First-principles data

Formula  Symmetry  Functional  Average interband ε₂ between 800 and 2500 nm
La3ZnIn2  P4/mmm  r2SCAN  33
Pt8Cu2Au  C2/m  r2SCAN  87
Pd9AgBi2  P4/mmm  r2SCAN  56
Sc2Pd5Ge  Pbam  r2SCAN  28
Dy2MgSi2  P4/mbm  r2SCAN  17
La2Ga2Al5  P4/mmm  r2SCAN  38
AgAuSnSe4  Imma  r²SCAN+rVV10  16
CrCo5Ga4  P4/mmm  r2SCAN  31
NbRuRhSn  I-4m2  r2SCAN  29
La2MgSb4  P-4m2  r²SCAN+rVV10  10
ZrRu4Ga3  R-3m  r2SCAN  23
ScAuAl4Ge2  R-3m  r2SCAN  14
Ti2CuGa  P4/mmm  r2SCAN  27
Y3Rh8Bi  R3m  r2SCAN  67
La2MgRh5B2  P4/mbm  r2SCAN  30
Sc2W3Si4  P21/c  r2SCAN  37